Computed values

According to RPA@PBEsol, ZrRhPdCo intermetallic in Pmmm (remark: doubtful: it includes the strain energy of another functional's geometry) has a formation energy per atom of -0.55 eV per atom.
According to HSEsol, CaMg5Se6 (calcium magnesium selenide) in C2/m has a calculated band gap of 2.99 eV.
At the GGA-PBEsol level, wurtzite-stannite Cu2ZnSiSe4 (at 1.5 gigapascals) shows an average volume per atom of 20.4 Å³/atom.
According to vdW-DF-cx, CoNi2Cu2Al5 intermetallic in P4mm has an average volume per atom of 12.2 Å³/atom.